DFT results

At the DFT-r2SCAN level, SrPdO3 (P63mc) shows a mean Sr Bader volume of 17.8 Å3, a mean Pd Bader volume of 11.0 Å3 and a mean O Bader volume of 13.6 Å3.